DFT results

With r2SCAN+rVV10, we obtain for the reaction O-[C3H9Si]* + Hf(NMe2)4 → O-Hf(NMe2)3* + [C3H9Si]NMe2 (Hf(NMe2)4 = tetrakis(dimethylamido)hafnium) at a full inhibitor layer of (dimethylamino)trimethylsilane (bound by SiMe3(NMe2) + H* → SiC3H9* + C2H7N; 2.7 per nm²) on amorphous WO3 with 4.1 OH per nm² (a model of tungsten's native oxide) (1.46 nm² cell) (remark: not checked against measurements; a lower path may exist; a surface atom is drawn up, over an unknown barrier; an unconfirmed saddle; one patch of a glass that a learned potential made) a transition-state energy referenced to the reactants at infinite separation of 1.61 eV and a surface reaction barrier starting from the adsorbed state of 2.28 eV.

Calculations on the gas-phase dissociative electron attachment e⁻ + WF5(SMe) → WF4(SMe)⁻ + F with r2SCAN-D4//ωB97X-D3(BJ) (remark: not checked against measurements; a ground state's spin is unsure) yield a thermodynamic threshold energy at 0 K of 2.97 eV.